DFT results

| crystal | symmetry | case | functional | energy of formation [eV per atom] |
|---|---|---|---|---|
| NiPd2 | I4/mmm | - | r2SCAN | -0.02 |
| RhCu2 | P-3m1 | - | r2SCAN | 0.03 |
| La2AgAl3 | R-3m | - | r2SCAN | -0.48 |
| SnW12Mo11O48 | Cmmm | - | r²SCAN+U | -2.10 |
| YInO3 | Pnma | - | HSE06 | -2.62 |
| Ba3Bi2Te2S4 | R-3m | - | r²SCAN+rVV10 | -1.47 |
| ilmenite NaBiO3 | - | - | HSE06 | -1.10 |
| LaPr17Dy6O36 | P1 | - | r2SCAN | -3.67 |
| Gd2ZrO5 | Cmcm | - | r2SCAN | -3.70 |
| Pb6IrO12 | R-3 | - | r2SCAN | -1.00 |
| Al15Ge16O45(BO3) | P3 | - | r2SCAN | -2.41 |
| Rb7O3 | P2/m | no spin | r²SCAN+rVV10 | -0.96 |